Computed values

TiO2 in No. 141, in the HfO2 lattice by PBE -> calculated band gap 1.8 eV [experiment: unstrained TiO2 (phase not stated): band gap 3.2 eV (pure)]
TaVSe5 in No. 107 by PBEsol -> volume 36 Å³/atom
LiCoP2O7 in P1 by PBE+U -> lattice constant a 4.519 Å, lattice constant b 5.218 Å, lattice constant c 5.225 Å
HfO2 in P42/nmc, +3% biaxial strain in the (001) plane by PET-MAD-S 1.6 (machine-learned potential) -> energy relative to the unstrained cell 36.32 meV/atom, mean in-plane stress, positive in tension 16.75 GPa
Mg2Sn2GeO8 in No. 12 by TPSS -> formation energy -2.0 eV/atom
Ge3Si in No. 12, +3% axial strain in the [001] direction by PBE (remark: without LO-TO splitting) -> highest zone-center phonon 435 cm-1
K3BaSe2Cl in P4/mmm by B3LYP -> calculated smallest direct gap 2.110 eV
TiTaCSi in No. 123 by MACE-MPA-0 (machine-learned potential) -> volume 14 Å³/atom